DFT (r2SCAN) gives CaScCF [C2/m] an E$_f$ of -1.79 eV per atom.